With PBEsol, we obtain for anti-site disordering in Al1 Ir1 [Pm3̄m] (long-range order parameter S = 0.75, with 1 fully ordered and 0 fully disordered) (remark: a cell changed shape, which a film might not allow) a closest Al···Al contact of 2.49 Å, a smallest separation between any aluminum atom and its nearest iridium neighbour of 2.35 Å and a closest Ir···Ir contact of 2.59 Å. With PBEsol, we obtain for randomly placed Rh atoms on Al sites in RhAl [Pm-3m] (11.8 per 100 lattice sites, or 24% of the Al sites) (remark: a cell changed shape, which a film might not allow) a closest Al···Al contact of 2.74 Å, a smallest separation between any aluminum atom and its nearest rhodium neighbour of 2.37 Å and a closest Rh···Rh contact of 2.50 Å. With PBEsol, we obtain for anti-site disordering in Al1 Cu3 [Pmmn] (long-range order parameter S = 0.75, with 1 fully ordered and 0 fully disordered) a closest Al···Al contact of 2.61 Å, a smallest separation between any aluminum atom and its nearest copper neighbour of 2.47 Å and a closest Cu···Cu contact of 2.49 Å. With PBEsol, we obtain for randomly placed Al atoms on Cu sites in Cu [Fm-3m] (5.8 per 100 lattice sites) a closest Al···Al contact of 2.70 Å, a smallest separation between any aluminum atom and its nearest copper neighbour of 2.46 Å and a closest Cu···Cu contact of 2.49 Å. With PBEsol, we obtain for amorphous-phase RuAl (structure obtained by quenching the liquid) (remark: one sample is partly crystalline; a learned potential made the glass) a smallest distance between two aluminum atoms of 2.48 Å, a minimum Al–Ru pair distance r_min of 2.36 Å and a smallest distance between two ruthenium atoms of 2.31 Å.